rhombohedral MgCoF₆ (space group No. 148), element: Li | r²SCAN+U | average binding energy of interstitial Li: 6.07 eV per atom | average Li insertion potential vs. Li metal: 6.07 V | volume expansion upon Li insertion: 11.2 % | inserted Li per f.u.: 1 | decomposition energy after filling with lithium (negative if stable): 37 meV per atom
tetragonal MnF₄ (space group No. 113), element: Li | r²SCAN+U | average binding energy of interstitial Li: 5.72 eV per atom | average Li insertion potential vs. Li metal: 5.72 V | volume expansion upon Li insertion: 12.2 % | inserted Li per f.u.: 0.5 | decomposition energy after filling with lithium (negative if stable): 28 meV per atom
triclinic MnCr₂O₈ (space group No. 2), element: Li | r²SCAN+U | average binding energy of interstitial Li: 4.55 eV per atom | average Li insertion potential vs. Li metal: 4.55 V | volume expansion upon Li insertion: -4.5 % | decomposition energy after filling with lithium (negative if stable): 19 meV per atom | average Li intercalation voltage: 4.55 V
rhombohedral PdMoF₆ (space group No. 148), element: Li | r²SCAN+U | average binding energy of interstitial Li: 3.64 eV per atom | average Li insertion potential vs. Li metal: 3.64 V | volume expansion upon Li insertion: 5.2 % | inserted Li per f.u.: 1 | decomposition energy after filling with lithium (negative if stable): 108 meV per atom
zircon-type ScVO4 (space group I41/amd), element: Li | r²SCAN+U | average binding energy of interstitial Li: 2.13 eV per atom | average Li insertion potential vs. Li metal: 2.13 V | volume expansion upon Li insertion: 2.8 % | inserted Li per f.u.: 2 | decomposition energy after filling with lithium (negative if stable): 69 meV per atom
rhombohedral CuFeF₆ (space group No. 148), element: Li | r²SCAN+U | average binding energy of interstitial Li: 4.90 eV per atom | average Li insertion potential vs. Li metal: 4.90 V | volume expansion upon Li insertion: 8.7 % | inserted Li per f.u.: 1 | decomposition energy after filling with lithium (negative if stable): 30 meV per atom
monoclinic Cu₂MgO₄ (space group No. 15), element: Li | DFT-r2SCAN | average binding energy of interstitial Li: 3.47 eV per atom | average Li insertion potential vs. Li metal: 3.47 V | volume expansion upon Li insertion: -2.2 % | inserted Li per f.u.: 1 | decomposition energy after filling with lithium (negative if stable): 30 meV per atom
monoclinic GdCu₂O₄ (space group No. 15), element: Li | DFT-r2SCAN | average binding energy of interstitial Li: 1.75 eV per atom | average Li insertion potential vs. Li metal: 1.75 V | volume expansion upon Li insertion: 29.3 % | decomposition energy after filling with lithium (negative if stable): 151 meV per atom
monoclinic LiTi₂V₂O₆ (space group No. 12), element: Li | DFT-r2SCAN | average binding energy of interstitial Li: 1.08 eV per atom | average Li insertion potential vs. Li metal: 1.08 V | volume expansion upon Li insertion: 2.4 % | decomposition energy after filling with lithium (negative if stable): 23 meV per atom | max. Li insertion strain (fully filled): 2.7 %
triclinic Cr₃O₈ (space group No. 2), element: Li | PBE+U | average binding energy of interstitial Li: 4.50 eV per atom | average Li insertion potential vs. Li metal: 4.50 V | volume expansion upon Li insertion: -15.9 %
orthorhombic CuInF₆ (space group No. 34), element: Li | DFT-r2SCAN | average binding energy of interstitial Li: 5.39 eV per atom | average Li insertion potential vs. Li metal: 5.39 V | volume expansion upon Li insertion: 2.4 % | inserted Li per f.u.: 1 | decomposition energy after filling with lithium (negative if stable): 24 meV per atom
SrNb2O6 (space group Pmm2), element: Li | DFT-r2SCAN | average binding energy of interstitial Li: 1.57 eV per atom | average Li insertion potential vs. Li metal: 1.57 V | volume expansion upon Li insertion: 3.2 % | decomposition energy after filling with lithium (negative if stable): 46 meV per atom | max. Li insertion strain (fully filled): 1.2 %
monoclinic MnAsO₄ (space group No. 15), element: Li | r²SCAN+U | average binding energy of interstitial Li: 3.55 eV per atom | average Li insertion potential vs. Li metal: 3.55 V | volume expansion upon Li insertion: 11.2 % | inserted Li per f.u.: 1 | decomposition energy after filling with lithium (negative if stable): -7 meV per atom
orthorhombic CrBO₃ (space group No. 62), element: Li | r²SCAN+U | average binding energy of interstitial Li: 1.17 eV per atom | average Li insertion potential vs. Li metal: 1.17 V | volume expansion upon Li insertion: 32.5 % | inserted Li per f.u.: 1 | decomposition energy after filling with lithium (negative if stable): 141 meV per atom
tetragonal Cu₂IO₆ (space group No. 136), element: Li | DFT-r2SCAN | average binding energy of interstitial Li: 3.22 eV per atom | average Li insertion potential vs. Li metal: 3.22 V | volume expansion upon Li insertion: 8.8 % | inserted Li per f.u.: 1 | decomposition energy after filling with lithium (negative if stable): 94 meV per atom
CrO2 (space group I4/m), element: Li | r²SCAN+U | average binding energy of interstitial Li: 3.97 eV per atom | average Li insertion potential vs. Li metal: 3.97 V | volume expansion upon Li insertion: -0.9 % | inserted Li per f.u.: 0.25 | decomposition energy after filling with lithium (negative if stable): 55 meV per atom
rhombohedral SrCo(BO₃)₂ (space group No. 148), element: Li | r²SCAN+U | average binding energy of interstitial Li: 3.69 eV per atom | average Li insertion potential vs. Li metal: 3.69 V | volume expansion upon Li insertion: 11.4 % | decomposition energy after filling with lithium (negative if stable): 101 meV per atom | average Li intercalation voltage: 3.69 V
orthorhombic MgCrO₄ (space group No. 63), element: Li | r²SCAN+U | average binding energy of interstitial Li: 2.97 eV per atom | average Li insertion potential vs. Li metal: 2.97 V | volume expansion upon Li insertion: 2.0 % | inserted Li per f.u.: 1 | decomposition energy after filling with lithium (negative if stable): 59 meV per atom
tetragonal Bi₂CoFeO₆ (space group No. 99), element: Li | r²SCAN+U | average binding energy of interstitial Li: 2.12 eV per atom | average Li insertion potential vs. Li metal: 2.12 V | volume expansion upon Li insertion: 20.6 % | inserted Li per f.u.: 1 | decomposition energy after filling with lithium (negative if stable): 96 meV per atom